Simulation summary

At the r2SCAN molecular dynamics level, the recoil ejection of WO from the surface of clean W(110) surface after addition of 3.5 O/nm² (kick along the outward normal to the group WO as a whole with ligands that it shared with its neighbours, which has 10 W-W and 2 O-W bonds to the surface and whose W lies 1.15 Å below the highest atom, 0.85 nm² cell at 0 K, one trajectory after a recoil of 11.77 eV) shows a gain in potential energy (at 16.03 fs) of 1.47 eV, a gain in potential energy (at 33.18 fs) of 3.33 eV, a gain in potential energy (at 54.18 fs) of 4.99 eV, a gain in potential energy (at 78.18 fs) of 7.07 eV, a gain in potential energy (at 105.16 fs) of 8.20 eV and a gain in potential energy (at 141.16 fs) of 9.74 eV. According to r2SCAN molecular dynamics, one impact of a neutral 50 eV Ar atom on β-Si$_{3}$N$_{4}$(0001) with 6.0 NH$_{2}$ and 6.0 NH per nm² and a NH$_{2}$-for-Cl exchange density of 6.0 nm⁻² (incident along the normal, on a line that passes 0.08 Å from H 0.7 Å above the top and 0.49 Å from N 0.1 Å below the top, slab at 0 K, depths below the host's highest atom, negative above it) (remark: one trajectory, not a mean) has a gain in potential energy (at 27.2 fs) of 18.33 eV, a gain in potential energy (at 27.7 fs) of 18.76 eV, a gain in potential energy (at 59.5 fs) of 31.50 eV, a gain in potential energy (at 132.9 fs) of 23.33 eV, a gain in potential energy (at 194.6 fs) of 21.31 eV and a gain in potential energy (at 236 fs) of 18.15 eV. According to r2SCAN molecular dynamics, one impact of a neutral 25 eV H atom on clean TiN(100) surface (incident along the normal, on a line that passes 1.08 Å from N at the top and 1.12 Å from Ti 0.2 Å below the top, slab at 0 K, depths below the host's highest atom, negative above it) (remark: the total energy wasn't well conserved; one trajectory, not a mean; leaves out the loss to the electrons, which may be larger) has a gain in potential energy (at 5.7 fs) of 1.52 eV, a gain in potential energy (at 6.8 fs) of 9.50 eV, a gain in potential energy (at 19.5 fs) of 6.83 eV, a gain in potential energy (at 25.6 fs) of 19.35 eV, a gain in potential energy (at 33.3 fs) of 6.04 eV and a gain in potential energy (at 49.1 fs) of 11.46 eV. According to r2SCAN molecular dynamics, one impact of a neutral 25 eV Xe atom on amorphous SiO$_{2}$ with 4.1 Si-CH$_{3}$ per nm² (incident along the normal, aimed at a point 0.1 Å from the highest Si atom, on a line that passes 1.28 Å from H 1.7 Å above the top and 1.40 Å from C 0.8 Å above the top, slab at 0 K, depths below the host's highest atom, negative above it) (remark: the total energy wasn't well conserved; one trajectory, not a mean; a learned potential made the glass) has a gain in potential energy (at 479.1 fs) of 5.76 eV and a gain in potential energy (at 519.6 fs) of 5.25 eV.